First-principles data

cubic LaAlF₆ (Fm3̄m, #225), -1% uniaxial strain along [110]
functional: CHGNet 0.3.0 (machine-learned potential)
volume: 18 Å³/atom

Pb5Se4Te (P63/mmc)
functional: PBEsol
volume: 36 Å³/atom